Calculated properties

Formula, Case, Method, Remark, Result
clean Ru(0001), "reaction HfCp(NMe2)3 → Hf(C5H5)(NMe2)2* + NMe2* (HfCp(NMe2)3 = (cyclopentadienyl)tris(dimethylamido)hafnium) at a full inhibitor layer of 1-octanethiol (bound by OctSH → C8H17S* + ½ H2; 5.7 per nm²), 1.57 nm² slab cell, gas phase at 10 Pa", transition-state theory on rev-vdW-DF2//r²SCAN+rVV10, "not checked against measurements; a structure isn't fully relaxed; a surface atom is drawn up, over an unknown barrier; from a constrained structure, not a true saddle; the inhibitors move aside, over an unknown barrier; with estimated vibrations", "log10 of the first-order rate constant for reaction of the adsorbed species, in s⁻¹, at 250 °C -68.6"
amorphous SiO2 with 4.1 OH per 100 Å² of surface, "reaction O-[C3H9Si]* + Ir(MeCp)(chd) → O-Ir(chd)* + [C3H9Si]MeCp (Ir(MeCp)(chd) = (1,3-cyclohexadiene)(methylcyclopentadienyl)iridium) at a full inhibitor layer of (dimethylamino)trimethylsilane (bound by SiMe3(NMe2) + H* → SiC3H9* + C2H7N; 2.8 per nm²), less one molecule per cell,, 1.45 nm² slab cell, gas phase at 10 Pa", transition-state theory on HSE06-D3(BJ)//r²SCAN+rVV10, "not checked against measurements; from a constrained structure, not a true saddle; one patch of a glass that a learned potential made; the slab has a lower form; with estimated vibrations", "log10 of the first-order rate constant for reaction of the adsorbed species, in s⁻¹, at 250 °C -22.0"
amorphous HfO2 with 6.7 OH per 100 Å² of surface, "reaction O-H* + HfCl4 → O-HfCl3* + HCl at a full inhibitor layer of benzoic acid (bound by PhCOOH + OH* → C7H5O2* + H2O; 5.0 per nm²), 1.19 nm² slab cell, gas phase at 10 Pa", transition-state theory on optB88-vdW//r²SCAN+rVV10, "not checked against measurements; from a constrained structure, not a true saddle; one patch of a glass that a learned potential made; with estimated vibrations", "log10 of the first-order rate constant for reaction of the adsorbed species, in s⁻¹, at 250 °C -28.5"
bare C54-TiSi2(001), "reaction Hf(NMe2)4 → C8H23HfN4* + H* (by C-H scission; Hf(NMe2)4 = tetrakis(dimethylamido)hafnium) at a full inhibitor layer of butylphosphonic acid (bound by BuPO3H2 → PC4H10O3* + H*; 3.8 per nm²), 1.57 nm² cell, gas at 10 Pa", transition-state theory on rev-vdW-DF2//r²SCAN+rVV10, not checked against measurements; an unconfirmed saddle; the slab has a lower form; with estimated vibrations, "log10 of the first-order rate constant for reaction of the adsorbed species, in s⁻¹, at 250 °C -7.4"
"W(110), with half a layer of O in threefold hollows (2×1)", "reaction [C4H9S]* + Hf(NMe2)4 → NMe2* + [C4H9S]Hf(NMe2)3 (Hf(NMe2)4 = tetrakis(dimethylamido)hafnium) at a full inhibitor layer of butanethiol (bound by BuSH → C4H9S* + ½ H2; 5.3 per nm²), 1.70 nm² cell, gas at 10 Pa", transition-state theory on rev-vdW-DF2//r²SCAN+rVV10, "not checked against measurements; an inhibitor lifts off the surface, over an unknown barrier; from a constrained structure, not a true saddle; with estimated vibrations", "log10 of the first-order rate constant for reaction of the adsorbed species, in s⁻¹, at 250 °C -52.2"
bare Cu(111), "reaction Ru(tmm)(CO)3 → Ru(tmm)(CO)2* + CO* (Ru(tmm)(CO)3 = tricarbonyl(trimethylenemethane)ruthenium) at a full inhibitor layer of butyltrihydroxysilane (bound by Si(nBu)(OH)3 → SiC4H11O3* + ½ H2; 5.4 per nm²), less one molecule per cell,, 1.48 nm² cell, gas at 10 Pa", transition-state theory on optB88-vdW//r²SCAN+rVV10, "not checked against measurements; a lower path may exist; a surface atom is drawn up, over an unknown barrier; from a constrained structure, not a true saddle; its electronic state is in doubt; the inhibitors move aside, over an unknown barrier; the reference layer relaxed to a lower form; with estimated vibrations", "log10 of the first-order rate constant for reaction of the adsorbed species, in s⁻¹, at 250 °C -24.3"
Si(100)(2×1) saturated with one NH2/H pair per dimer (all NH2 on one side of the row), "reaction N-H* + RuO4 → N-RuO3(OH)*, 1.18 nm² slab cell, gas phase at 10 Pa", transition-state theory on rev-vdW-DF2//r²SCAN+rVV10, "this method missed its lab check on sticking probabilities; a lower, reacted state exists; an electron probably moves on adsorption; with estimated vibrations", "log10 of the first-order rate constant for reaction of the adsorbed species, in s⁻¹, at 250 °C 2.4"
amorphous Al2O3 with 7.2 OH per 100 Å² of surface, "reaction O-[C6H12BO2]* + MoO2Cl2 → O-MoOCl2(O[C6H12BO2])* at a full inhibitor layer of pinacolborane (bound by HBpin + H* → BC6H12O2* + H2; 2.7 per nm²), less one molecule per cell,, 1.11 nm² slab cell, gas phase at 10 Pa", transition-state theory on ωB97M-V//r²SCAN+rVV10, not checked against measurements; one patch of a glass that a learned potential made; the slab has a lower form; with estimated vibrations, "log10 of the first-order rate constant for reaction of the adsorbed species, in s⁻¹, at 400 °C -4.5"
clean Ta(110), "reaction MoCl5 → MoCl4* + Cl* at a full inhibitor layer of aniline (bound by aniline → C6H6N* + ½ H2; 2.4 per nm²), less one molecule per cell,, 1.23 nm² slab cell, gas phase at 10 Pa", transition-state theory on rev-vdW-DF2//r²SCAN+rVV10, not checked against measurements; its electronic state is in doubt; with estimated vibrations, "log10 of the first-order rate constant for reaction of the adsorbed species, in s⁻¹, at 400 °C 10.3"
"Si0.5Ge0.5(100) with OH on the Si end and H on the Ge end of each dimer, placed on alternate sides of the row", "reaction Ge-H* + MoOCl4 → Ge-(MoOCl4·H)*, 1.22 nm² slab cell, gas phase at 10 Pa", transition-state theory on rev-vdW-DF2//r²SCAN+rVV10, this method missed its lab check on sticking probabilities; an electron probably moves on adsorption; one random arrangement of the alloy; with estimated vibrations, "log10 of the first-order rate constant for reaction of the adsorbed species, in s⁻¹, at 250 °C 1.2"
clean (100)-oriented TiN surface, "reaction [C9H15N2]* + Ru(tmm)(CO)3 → [C9H15N2]Ru(tmm)(CO)2* + CO (Ru(tmm)(CO)3 = tricarbonyl(trimethylenemethane)ruthenium) at a full inhibitor layer of 1,3-diisopropylimidazol-2-ylidene (bound by IiPr → C9H15N2* + ½ H2; 1.7 per nm²), 1.78 nm² slab cell, gas phase at 10 Pa", transition-state theory on rev-vdW-DF2//r²SCAN+rVV10, "not checked against measurements; from a constrained structure, not a true saddle; its electronic state is in doubt; with estimated vibrations", "log10 of the first-order rate constant for reaction of the adsorbed species, in s⁻¹, at 250 °C -31.5"
"wurtzite-structure (B4) CoO(0001) with 5.7 bridging OH per nm², standing in for the native oxide of cobalt", "reaction O-H* + Mo(NtBu)2(NMe2)2 → O-Mo(NtBu)(NHtBu)(NMe2)2* (Mo(NtBu)2(NMe2)2 = bis(tert-butylimido)bis(dimethylamido)molybdenum), 1.40 nm² slab cell, gas phase at 10 Pa", transition-state theory on HSE06-D3(BJ)//r²SCAN+rVV10, r2SCAN+rVV10 missed its lab check on sticking probabilities; with estimated vibrations, "log10 of the first-order rate constant for reaction of the adsorbed species, in s⁻¹, at 250 °C 8.7"
hydroxylated wurtzite ZnO(0001) (5.6 bridging OH/nm²), "reaction O-H* + Hf(NMe2)4 → O-Hf(NMe2)3* + HNMe2 (Hf(NMe2)4 = tetrakis(dimethylamido)hafnium) at a full inhibitor layer of aniline (bound by aniline + OH* → C6H6N* + H2O; 4.9 per nm²), less one molecule per cell,, 1.44 nm² slab cell, gas phase at 10 Pa", transition-state theory on optB88-vdW//r²SCAN+rVV10, "not checked against measurements; from a constrained structure, not a true saddle; its electronic state is in doubt; the polar slab has an unscreened field; with estimated vibrations", "log10 of the first-order rate constant for reaction of the adsorbed species, in s⁻¹, at 250 °C -29.1"
"bare CoSi2(111), ending in a Si-Co-Si trilayer", "reaction MoO2Cl2 → MoO2Cl* + Cl* at a full inhibitor layer of (dimethylamino)trimethylsilane (bound by SiMe3(NMe2) → SiC5H14N* + H*; 2.7 per nm²), less one molecule per cell,, 1.10 nm² cell, gas at 10 Pa", transition-state theory on rev-vdW-DF2//r²SCAN+rVV10, "not checked against measurements; from a constrained structure, not a true saddle; with estimated vibrations", "log10 of the first-order rate constant for reaction of the adsorbed species, in s⁻¹, at 400 °C 13.0; log10(k_rev/s⁻¹) at 400 °C 9.8; log10 of the one-way (forward) rate per site in s⁻¹ at 400 °C, with no reverse reaction 4.2"
"4H-SiC(0001), with one OH on each top Si atom", "reaction O-H* + Hf(MeCp)2Me(OMe) → O-Hf(MeCp)2Me* + MeOH (Hf(MeCp)2Me(OMe) = methoxo(methyl)bis(methylcyclopentadienyl)hafnium), 0.98 nm² cell, gas at 10 Pa", transition-state theory on HSE06-D3(BJ)//r²SCAN+rVV10, r2SCAN+rVV10 missed its lab check on sticking probabilities; on the hexagonally stacked one of this polytype's two terraces; with estimated vibrations, "log10 of the first-order rate constant for reaction of the adsorbed species, in s⁻¹, at 250 °C -5.8"
"amorphous Si2N2O with 1.7 NH2, 3.4 OH and 3.4 NH per nm²", "reaction N-H* + RuCp2 → N-Ru(C5H5)* + CpH (RuCp2 = bis(cyclopentadienyl)ruthenium), 1.18 nm² cell, gas at 10 Pa", transition-state theory on ωB97M-V//r²SCAN+rVV10, r2SCAN+rVV10 missed its lab check on sticking probabilities; its edge-sharing tetrahedra may be unusually reactive; one patch of a glass that a learned potential made; the slab has a lower form; with estimated vibrations, "log10 of the first-order rate constant for reaction of the adsorbed species, in s⁻¹, at 250 °C -13.3"